Calculated properties

[WC] PtAg3 (Pm-3m) (remark: doubtful): density of states N(E) averaged over approximately EF ± 0.2 eV = 0.296 states/eV per atom
[DFT (LDA)] HfTaS2Te2 (P3m1): density of states N(E) averaged over approximately EF ± 0.2 eV = 0.577 states/eV per atom
[DFT-PBEsol] CoPtNi2Si4 (I4mm), on the lattice of CoPtNi2Al4: density of states N(E) averaged over approximately EF ± 0.2 eV = 0.429 states/eV per atom
[r2SCAN-L] Mg2Sn4CN (P-3m1): density of states N(E) averaged over approximately EF ± 0.2 eV = 0.428 states/eV per atom
[LDA (VWN)] Zr2Ta2NbNi (C2/m) (remark: doubtful: the average over energy may be far from the value at the Fermi level itself, and can even change the other way): density of states N(E) averaged over approximately EF ± 0.2 eV = 1.002 states/eV per atom
[DFT-PBEsol] TiTaRe2Mo2 (Imm2): density of states N(E) averaged over approximately EF ± 0.2 eV = 1.120 states/eV per atom
[DFT-r2SCAN] Sr2RuCuZn6 (C2/m), +1% biaxial strain in the (001) plane: density of states N(E) averaged over approximately EF ± 0.2 eV = 0.406 states/eV per atom, E(ε) − E(0) = 0.952 meV atom⁻¹, average in-plane stress (tensile positive) = 0.710 GPa
[DFT-r2SCAN] Au2In2Bi (P-3m1), on the lattice of Au2In2Sb (remark: doubtful: the k-mesh, or the interpolation on it, may be too coarse): density of states N(E) averaged over approximately EF ± 0.2 eV = 0.362 states/eV per atom
[DFT-HSE06] CaCoSb2 (P4/nmm), at 2 GPa: density of states N(E) averaged over approximately EF ± 0.2 eV = 0.241 states/eV per atom, near-EF spin polarization = 32.38 %, maximum spin magnetic moment on a single atom = 1.783 μ_B
[DFT-HSE06] ZrTi2Pt (Ama2), on the lattice of Ti2VPt: density of states N(E) averaged over approximately EF ± 0.2 eV = 0.744 states/eV per atom
[BEEF-vdW] Ga2AlP2As (I4/mmm), on the lattice of In2AlP2As: density of states N(E) averaged over approximately EF ± 0.2 eV = 0.614 states/eV per atom
[DFT-PBEsol] Cu4GeTe5 (R-3m), on the lattice of Sn4GeTe5 (remark: doubtful): density of states N(E) averaged over approximately EF ± 0.2 eV = 0.622 states/eV per atom
[MVS] Zr6GaP2 (P-62m), +3% biaxial strain in the (0001) plane, other dimensions held: density of states N(E) averaged over approximately EF ± 0.2 eV = 0.294 states/eV per atom
[mBEEF] Mg2Zr2Mn (I4/mmm), -3% uniaxial strain along [110]: density of states N(E) averaged over approximately EF ± 0.2 eV = 0.707 states/eV per atom
[DFT-r2SCAN] TaNi2Al5 (I4/mmm): density of states N(E) averaged over approximately EF ± 0.2 eV = 0.263 states/eV per atom, polycrystalline shear modulus in the Voigt-Reuss-Hill approximation = 97.72 GPa, Young's modulus (Voigt–Reuss–Hill average) = 242.0 GPa, C11 = 283.0 GPa, C12 = 71.40 GPa, C13 = 108.2 GPa
[rev-vdW-DF2] 1T''-VTe2, +2% biaxial strain in the (010) plane: density of states N(E) averaged over approximately EF ± 0.2 eV = 0.625 states/eV per atom, E(ε) − E(0) = 4.843 meV atom⁻¹, average in-plane stress (tensile positive) = 1.539 GPa